DFT results

compound & space group & theory & d$_{min}$(Cd–first shell) [Å] & largest Cd–ligand distance in the first coordination shell [Å] \\
\hline
LiCdInSe3 & Cm & HSE & 2.620 & 2.704 \\
Mg$_2$Cd$_5$STe$_6$ & Cm, #8 & r²SCAN & 2.579 & 2.851 \\
Cd$_3$Zn$_3$S$_2$Se$_4$ & Pm, #6 & r²SCAN & 2.542 & 2.649 \\
MgCd$_2$Te$_3$ & Cc, #9 & HSE & 2.840 & 2.845 \\
AgCdGaTe$_2$Se & Cc, #9 & HSE & 2.678 & 2.882 \\
Ag3Cd2AsO6 & C2/m & HSE & 2.297 & 2.303 \\